formula  space group  case  method  remark  vertical PL energy, valence band hole captured by the defect at q = -2 [eV]
monoclinic hafnium oxide  P2_1/c  complex formed by a vacancy on the oxygen sublattice and a magnesium atom occupying a hafnium lattice site, O site with Hf coordination number 3 and average bond distance 2.08 Å, supercell moment 1 μB for charge -1, 0 μB for charge -2, metastable atomic arrangement for charge -2  HISS  the host also self-traps holes; such values missed their lab check  4.66